DFT results

Se_O in m-ZrO2 (charge -1, spin 1/2, on the O site with 3 Zr at a mean 2.09 Å, about C1 symmetry, nucleus: Zr with 6 O at 2.14 to 2.27 Å and 1 Se at 2.49 Å, with the most spin) was studied in DD-PBE0 on HSE06 geometries (remark: not checked against measurements), where its ⁹¹Zr nuclear quadrupole coupling constant (NQCC) equals -27.4 MHz.